Calculated properties

AuLu2 (Pnma)
functional: DFT-r2SCAN
plasma frequency: 2.21 eV
rms Fermi velocity: 3.05 ×10⁵ m/s
resistivity times mean free path: 34.4 ×10⁻¹⁶ Ω m²
lowest plasma frequency: 1.72 eV
highest plasma frequency: 2.74 eV
resistivity times mean free path along best axis: 25.5 ×10⁻¹⁶ Ω m²

Cu3BiO4 (Pm-3n)
functional: r2SCAN+U
plasma frequency: 1.96 eV
rms Fermi velocity: 2.64 ×10⁵ m/s
resistivity times mean free path: 36.4 ×10⁻¹⁶ Ω m²
spin polarisation of current: -100 %

NbBeBi (Cmcm)
functional: r2SCAN+rVV10
plasma frequency: 3.84 eV
rms Fermi velocity: 5.69 ×10⁵ m/s
resistivity times mean free path: 19.7 ×10⁻¹⁶ Ω m²
lowest plasma frequency: 1.98 eV
highest plasma frequency: 4.58 eV
resistivity times mean free path along best axis: 14.1 ×10⁻¹⁶ Ω m²

chromium aluminium carbide (Cr2AlC) (R3m)
functional: DFT-r2SCAN
plasma frequency: 2.82 eV
rms Fermi velocity: 2.88 ×10⁵ m/s
resistivity times mean free path: 19.3 ×10⁻¹⁶ Ω m²
lowest plasma frequency: 0.97 eV
highest plasma frequency: 3.39 eV
resistivity times mean free path along best axis: 13.5 ×10⁻¹⁶ Ω m²

Pd2K3O4 (Cmcm)
functional: DFT-r2SCAN
plasma frequency: 0.44 eV
rms Fermi velocity: 0.65 ×10⁵ m/s
resistivity times mean free path: 190 ×10⁻¹⁶ Ω m²
lowest plasma frequency: 0.13 eV
highest plasma frequency: 0.67 eV
resistivity times mean free path along best axis: 96.7 ×10⁻¹⁶ Ω m²

PtTa8 (Fmmm)
functional: DFT-r2SCAN
plasma frequency: 4.36 eV
rms Fermi velocity: 3.96 ×10⁵ m/s
resistivity times mean free path: 11.3 ×10⁻¹⁶ Ω m²
lowest plasma frequency: 4.13 eV
highest plasma frequency: 4.61 eV
resistivity times mean free path along best axis: 10.4 ×10⁻¹⁶ Ω m²

Ca3Pd2Au2Ge4 (Immm)
functional: DFT-r2SCAN
plasma frequency: 4.20 eV
rms Fermi velocity: 5.35 ×10⁵ m/s
resistivity times mean free path: 15.9 ×10⁻¹⁶ Ω m²
lowest plasma frequency: 3.11 eV
highest plasma frequency: 4.74 eV
resistivity times mean free path along best axis: 12.7 ×10⁻¹⁶ Ω m²

Sc6Sn2C (Fm-3m)
functional: DFT-r2SCAN
plasma frequency: 2.53 eV
rms Fermi velocity: 2.35 ×10⁵ m/s
resistivity times mean free path: 19.2 ×10⁻¹⁶ Ω m²
spin polarisation of current: 5 %

Mo2Pd6Ag (P-6m2)
functional: DFT-r2SCAN
plasma frequency: 5.63 eV
rms Fermi velocity: 5.00 ×10⁵ m/s
resistivity times mean free path: 9.05 ×10⁻¹⁶ Ω m²
lowest plasma frequency: 3.56 eV
highest plasma frequency: 6.42 eV
resistivity times mean free path along best axis: 6.78 ×10⁻¹⁶ Ω m²

In6Pd6Sr (Immm)
functional: DFT-r2SCAN
plasma frequency: 4.19 eV
rms Fermi velocity: 4.83 ×10⁵ m/s
resistivity times mean free path: 15.6 ×10⁻¹⁶ Ω m²
lowest plasma frequency: 3.21 eV
highest plasma frequency: 5.48 eV
resistivity times mean free path along best axis: 10.5 ×10⁻¹⁶ Ω m²

IrFeLa2Si4 (Amm2)
functional: DFT-r2SCAN
plasma frequency: 1.97 eV
rms Fermi velocity: 2.52 ×10⁵ m/s
resistivity times mean free path: 35.8 ×10⁻¹⁶ Ω m²
lowest plasma frequency: 1.39 eV
highest plasma frequency: 2.22 eV
resistivity times mean free path along best axis: 28.0 ×10⁻¹⁶ Ω m²

InSn3 (P-6m2)
functional: DFT-r2SCAN
plasma frequency: 9.22 eV
rms Fermi velocity: 12.9 ×10⁵ m/s
resistivity times mean free path: 7.82 ×10⁻¹⁶ Ω m²
lowest plasma frequency: 8.56 eV
highest plasma frequency: 9.53 eV
resistivity times mean free path along best axis: 7.32 ×10⁻¹⁶ Ω m²

Cu4As (I4/m)
functional: DFT-r2SCAN
plasma frequency: 6.08 eV
rms Fermi velocity: 7.63 ×10⁵ m/s
resistivity times mean free path: 10.7 ×10⁻¹⁶ Ω m²
lowest plasma frequency: 5.45 eV
highest plasma frequency: 6.37 eV
resistivity times mean free path along best axis: 10.1 ×10⁻¹⁶ Ω m²

Ga3Pt4LaSr2 (P-4m2)
functional: DFT-r2SCAN
plasma frequency: 3.35 eV
rms Fermi velocity: 3.91 ×10⁵ m/s
resistivity times mean free path: 19.3 ×10⁻¹⁶ Ω m²
lowest plasma frequency: 2.13 eV
highest plasma frequency: 3.82 eV
resistivity times mean free path along best axis: 15.5 ×10⁻¹⁶ Ω m²

In2SrBa2 (P-3m1)
functional: DFT-r2SCAN
plasma frequency: 0.95 eV
rms Fermi velocity: 2.72 ×10⁵ m/s
resistivity times mean free path: 172 ×10⁻¹⁶ Ω m²
lowest plasma frequency: 0.92 eV
highest plasma frequency: 0.96 eV
resistivity times mean free path along best axis: 167 ×10⁻¹⁶ Ω m²

Mg6Ni2Rh (Immm)
functional: DFT-r2SCAN
plasma frequency: 3.89 eV
rms Fermi velocity: 4.60 ×10⁵ m/s
resistivity times mean free path: 16.4 ×10⁻¹⁶ Ω m²
lowest plasma frequency: 3.34 eV
highest plasma frequency: 4.25 eV
resistivity times mean free path along best axis: 14.5 ×10⁻¹⁶ Ω m²

beta-tantalum hemihydride
functional: DFT-r2SCAN
plasma frequency: 5.95 eV
rms Fermi velocity: 6.04 ×10⁵ m/s
resistivity times mean free path: 9.11 ×10⁻¹⁶ Ω m²
lowest plasma frequency: 5.77 eV
highest plasma frequency: 6.25 eV
resistivity times mean free path along best axis: 7.93 ×10⁻¹⁶ Ω m²

BaGeP (P21/m)
functional: r2SCAN+rVV10
plasma frequency: 2.87 eV
rms Fermi velocity: 4.78 ×10⁵ m/s
resistivity times mean free path: 32.3 ×10⁻¹⁶ Ω m²
lowest plasma frequency: 1.84 eV
highest plasma frequency: 4.05 eV
resistivity times mean free path along best axis: 18.2 ×10⁻¹⁶ Ω m²

ordered W0.5Mo0.5 (P4/nmm)
functional: DFT-r2SCAN
plasma frequency: 7.30 eV
rms Fermi velocity: 8.72 ×10⁵ m/s
resistivity times mean free path: 8.82 ×10⁻¹⁶ Ω m²
lowest plasma frequency: 7.27 eV
highest plasma frequency: 7.35 eV
resistivity times mean free path along best axis: 8.50 ×10⁻¹⁶ Ω m²

IrRu4V5 (P4/mmm)
functional: DFT-r2SCAN
plasma frequency: 4.33 eV
rms Fermi velocity: 3.30 ×10⁵ m/s
resistivity times mean free path: 9.65 ×10⁻¹⁶ Ω m²
lowest plasma frequency: 2.67 eV
highest plasma frequency: 4.95 eV
resistivity times mean free path along best axis: 7.42 ×10⁻¹⁶ Ω m²

Sc3Ba4O10 (I4/mmm)
functional: DFT-r2SCAN
plasma frequency: 1.56 eV
rms Fermi velocity: 1.49 ×10⁵ m/s
resistivity times mean free path: 32.4 ×10⁻¹⁶ Ω m²
lowest plasma frequency: 1.29 eV
highest plasma frequency: 1.68 eV
resistivity times mean free path along best axis: 28.3 ×10⁻¹⁶ Ω m²

Ga3Ag2 (C2/c)
functional: DFT-r2SCAN
plasma frequency: 5.55 eV
rms Fermi velocity: 8.52 ×10⁵ m/s
resistivity times mean free path: 14.4 ×10⁻¹⁶ Ω m²
lowest plasma frequency: 5.21 eV
highest plasma frequency: 6.06 eV
resistivity times mean free path along best axis: 12.6 ×10⁻¹⁶ Ω m²

GaIr2La2 (Immm)
functional: DFT-r2SCAN
plasma frequency: 3.60 eV
rms Fermi velocity: 4.00 ×10⁵ m/s
resistivity times mean free path: 17.3 ×10⁻¹⁶ Ω m²
lowest plasma frequency: 2.66 eV
highest plasma frequency: 4.63 eV
resistivity times mean free path along best axis: 12.2 ×10⁻¹⁶ Ω m²

ZnSc4GeC2 (P-6m2)
functional: DFT-r2SCAN
plasma frequency: 3.84 eV
rms Fermi velocity: 6.17 ×10⁵ m/s
resistivity times mean free path: 22.9 ×10⁻¹⁶ Ω m²
lowest plasma frequency: 0.70 eV
highest plasma frequency: 4.68 eV
resistivity times mean free path along best axis: 15.7 ×10⁻¹⁶ Ω m²